MoVC2 (P63/mmc) by rev-vdW-DF2 → volume 10 Å³ per atom
Mo2TiTe6 (R-3) by vdW-DF-cx → density of states within about 0.4 eV of the Fermi level 0.580 states/eV per atom
TaV2Mn (Immm) by MACE-MPA-0 (machine-learned potential) → lowest optical phonon at the zone centre (negative if imaginary) 127.2 cm⁻¹
Hf5In (P4/mmm) by PET-MAD-S 1.6 (machine-learned potential) (remark: doubtful: the cell is unstable against strain in DFT) → elastic constant C11 66.56 GPa, elastic constant C12 128.3 GPa, elastic constant C13 78.46 GPa, elastic constant C33 143.9 GPa, elastic constant C44 67.05 GPa
LaAu2Zn2 (I4/mmm), under uniaxial strain of +0.5% in the [001] direction by vdW-DF-cx → volume 20 Å³ per atom
ordered Ge0.25Si0.75 (P-4m2), (001) in-plane biaxial strain of -1.5% by GFN1-xTB (tight binding) → energy relative to the unstrained cell 4.093 meV/atom, mean in-plane stress, positive in tension -1.951 GPa
ScGe2SbSeS4 (Cm) by HSE06 hybrid DFT → mean distance from Se to its 4 nearest neighbours 2.764 Å, mean distance from S to its 4 nearest neighbours 2.669 Å
MgLaMn2Al (I-4m2) by DFT (PBEsol) → transverse speed of sound in a polycrystal 2.644 km/s, elastic Debye temperature 330.4 K